{"compound": "Li2MgTiO4", "space_group": "I-4m2", "method": "DFT (r2SCAN)", "magnetization M [μB per atom]": 0.00}
{"compound": "tetragonal RbCo2As2", "space_group": "I4/mmm", "method": "DFT (r2SCAN)", "magnetization M [μB per atom]": 0.00}
{"compound": "tetragonal LaAcO2", "space_group": "P4/mmm", "method": "DFT (r2SCAN)", "magnetization M [μB per atom]": 0.00}
{"compound": "monoclinic InSbS2", "space_group": "Pc", "method": "DFT (r2SCAN)", "magnetization M [μB per atom]": 0.00}
{"compound": "orthorhombic manganese diselenide", "space_group": "Pnnm", "method": "r2SCAN+rVV10", "magnetization M [μB per atom]": 0.00, "lab value": "MnSe2 (P-3m1): saturation moment per atom 1.3 μB (monolayer, film, approximate, MBE-grown on GaSe-seeded GaAs)"}
{"compound": "orthorhombic RbAlAs2", "space_group": "Fmmm", "method": "r2SCAN+rVV10", "magnetization M [μB per atom]": 0.00}
{"compound": "InNb2NCl2", "space_group": "P-3m1", "method": "DFT-PBEsol", "magnetization M [μB per atom]": 0.00}
{"compound": "rhombohedral In3Sb2Te3", "space_group": "R-3m", "method": "r2SCAN+rVV10", "magnetization M [μB per atom]": 0.00}
{"compound": "monoclinic dicesium cadmium tetrabromide", "space_group": "P2_1/m", "method": "r2SCAN+rVV10", "magnetization M [μB per atom]": 0.00}
{"compound": "tetragonal Cs2GaF5", "space_group": "P4/mmm", "method": "DFT (r2SCAN)", "magnetization M [μB per atom]": 0.00}
{"compound": "tetragonal LiSrAuSbAs", "space_group": "P4/nmm", "method": "DFT-PBE", "magnetization M [μB per atom]": 0.00}
{"compound": "trigonal LuAlWO6", "space_group": "P312", "method": "r2SCAN+rVV10", "magnetization M [μB per atom]": 0.00}
{"compound": "orthorhombic CaCoSi2", "space_group": "Cmcm", "method": "DFT (r2SCAN)", "magnetization M [μB per atom]": 0.00}
{"compound": "Li3Ti2GeB3O12", "space_group": "I-4", "method": "DFT (r2SCAN)", "magnetization M [μB per atom]": 0.00}
{"compound": "trigonal Sn4Sb5Te3", "space_group": "P-3m1", "method": "r2SCAN+rVV10", "magnetization M [μB per atom]": 0.00}
{"compound": "orthorhombic YCdTlPb", "space_group": "Pmmm", "method": "DFT (r2SCAN)", "magnetization M [μB per atom]": 0.00}